Calculated properties

Formula  Case  Functional  Quadrupole coupling eQVzz/h of ²⁷Al [MHz]  Net spin on the atom (in its Voronoi cell) [electrons]
wurtzite AlN  zirconium-on-aluminum substitution paired with a zirconium-on-aluminum substitution, charge -1, spin 1/2, about Cs symmetry, nucleus: Al with 4 N at 1.87 to 1.89 Å, 2.82 Å from the atom with the most spin, mean of 2 alike  DD-PBE0 on HSE06 geometries  -3.39  0.047